PBEsol run on CoPd2Ni (Pmm2), (110) surface, 10.6 Å film finished: work function = 5.15 eV